Calculated properties

## CdZn3S4 (P3m1), +2% biaxial strain in the (0001) plane
PBEsol results
directionally averaged hole effective mass (harmonic mean): 0.446 m₀
energy difference ΔE with respect to the unstrained lattice: 6.297 meV per atom
mean biaxial stress (tension positive): 2.538 GPa

## Cs2AuInCl6 (Pmn21)
PBE results
remark: doubtful
directionally averaged hole effective mass (harmonic mean): 3.673 m₀

## HfPtS4 (P2/m)
r2SCAN+rVV10 results
directionally averaged hole effective mass (harmonic mean): 0.601 m₀

## CdZnSeTe (Pm), +2% biaxial strain in the (001) plane, other dimensions held
PBE results
directionally averaged hole effective mass (harmonic mean): 0.162 m₀
mean biaxial stress (tension positive): 1.805 GPa

## SnSi4C5 (R3m), -1% biaxial strain in the (0001) plane
PBE+D3 results
directionally averaged hole effective mass (harmonic mean): 0.609 m₀

## InGa3Al2N6 (Cm)
SCAN results
remark: doubtful
directionally averaged hole effective mass (harmonic mean): 0.687 m₀

## alpha-cristobalite SiO2 (P41212), at 1.5 GPa
r2SCAN+rVV10 results
directionally averaged hole effective mass (harmonic mean): 2.009 m₀

## ScInN2 (C2/m), -1.5% biaxial strain in the (001) plane
PBEsol results
directionally averaged hole effective mass (harmonic mean): 0.528 m₀
energy difference ΔE with respect to the unstrained lattice: 6.476 meV per atom
mean biaxial stress (tension positive): -6.001 GPa

## InGaSeTe, sheet
PBEsol results
directionally averaged hole effective mass (harmonic mean): 0.194 m₀

## α-Ga4GeO8 (C2/m)
PBEsol results
directionally averaged hole effective mass (harmonic mean): 3.087 m₀

## K2TaNbO6 (P4mm), -1% biaxial strain in the (001) plane
revPBE results
directionally averaged hole effective mass (harmonic mean): 1.572 m₀

## GaAl3P3As (R3m), -1.2% uniaxial strain along [0001]
LDA results
directionally averaged hole effective mass (harmonic mean): 0.287 m₀
energy difference ΔE with respect to the unstrained lattice: 1.427 meV per atom
uniaxial stress (+ tensile, − compressive): -1.803 GPa

## 6H-carborundum, -2% biaxial strain in the (0001) plane
PBEsol results
directionally averaged hole effective mass (harmonic mean): 0.737 m₀
mean biaxial stress (tension positive): -12.94 GPa
lab value: SiC (6H, P63mc): hole mass = 1 m_e (p-type, Hall measurements)

## Hf3N2O3 (Cmcm), +2.25% uniaxial strain along [001]
rev-vdW-DF2 results
remark: doubtful
directionally averaged hole effective mass (harmonic mean): 0.975 m₀

## InGa3Se4 (P3m1), +2% biaxial strain in the (0001) plane, other dimensions held
PBE+D3(BJ) results
remark: doubtful: the gap is so narrow that the bands may be inverted
directionally averaged hole effective mass (harmonic mean): 0.097 m₀

## Ba2LaVO6 (I4/m)
PBEsol results
remark: doubtful
directionally averaged hole effective mass (harmonic mean): 1.543 m₀

## Pb2BiNbO6 (Amm2), -1% biaxial strain in the (010) plane
optB86b-vdW results
directionally averaged hole effective mass (harmonic mean): 0.658 m₀

## BaSnS2 (P21/c)
r2SCAN results
directionally averaged hole effective mass (harmonic mean): 0.425 m₀

## MgAl2S4 (Fd-3m)
WC results
directionally averaged hole effective mass (harmonic mean): 0.805 m₀

## Ga4TeSeS2 (P3m1), +1.6% biaxial strain in the (0001) plane
PBE+D3(BJ) results
remark: doubtful: the gap is so narrow that the bands may be inverted
directionally averaged hole effective mass (harmonic mean): 0.211 m₀

## LiCaHSiO4 (P21)
PBE+D3(BJ) results
directionally averaged hole effective mass (harmonic mean): 1.606 m₀

## Na3AlCSe (Ima2)
PBEsol results
directionally averaged hole effective mass (harmonic mean): 1.645 m₀

## YLuO3 (R-3c)
PBEsol results
directionally averaged hole effective mass (harmonic mean): 0.859 m₀

## Pb3S2Se (I4/mmm), +2.4% biaxial strain in the (001) plane, other dimensions held
WC results
directionally averaged hole effective mass (harmonic mean): 0.159 m₀

## Zn2SnGeO6 (R3), +1.5% biaxial strain in the (0001) plane
PBE results
directionally averaged hole effective mass (harmonic mean): 3.487 m₀
energy difference ΔE with respect to the unstrained lattice: 5.503 meV per atom
mean biaxial stress (tension positive): 5.356 GPa

## cubic perovskite caesium cadmium fluoride (Pm-3m), +1% biaxial strain in the (001) plane
PBEsol results
remark: doubtful
directionally averaged hole effective mass (harmonic mean): 0.971 m₀

## chalcopyrite ZnGeP2 (I-42d)
PBE results
directionally averaged hole effective mass (harmonic mean): 0.176 m₀
lab value: hole mass = 0.5 m_e (260 to 430 K, transport)

## ScGa5N6 (Cm)
PBE results
remark: doubtful
directionally averaged hole effective mass (harmonic mean): 1.264 m₀

## LiBiO3 (R-3c), -2% biaxial strain in the (0001) plane
PBEsol results
remark: doubtful
directionally averaged hole effective mass (harmonic mean): 2.936 m₀

## Cu4NCl (P-43m)
PBE+U results
directionally averaged hole effective mass (harmonic mean): 0.982 m₀

## Zn3InAlO6 (R3m)
PBEsol results
directionally averaged hole effective mass (harmonic mean): 1.052 m₀

## Sr2ZrTiO6 (P4/mmm)
r2SCAN results
directionally averaged hole effective mass (harmonic mean): 1.399 m₀